DFT results

According to r²SCAN+U, orthorhombic Ce2Cl4F (Ama2, No. 40) has a ΔH_f of -2.91 eV atom⁻¹.
At the HSE level, hexagonal FeInO3 shows a calculated E_gap of 3.10 eV.